Computed values

Formula, Symmetry, Method, Mean separation ⟨d⟩ between zinc and its 6 closest neighbors [angstrom], Mean separation ⟨d⟩ between cadmium and its 6 closest neighbors [angstrom]
CdZnMg4O6, No. 5, PBEsol, 2.162, 2.272